Formula	Symmetry	Functional	Maximum n-type thermoelectric figure of merit at 600 K (κ_L scaled from 300 K)
Ca9Sn3O2	P-3m1	derived from AMSET without the carriers' screening of phonons (r2SCAN's bands fitted to HSE06's, with spin-orbit coupling), and from the phonons' Boltzmann equation (r2SCAN)	0.381
LaY3Se6	P21/m	derived from AMSET without the carriers' screening of phonons (r2SCAN's bands fitted to HSE06's, with spin-orbit coupling), and from the phonons' Boltzmann equation (r2SCAN+rVV10)	0.127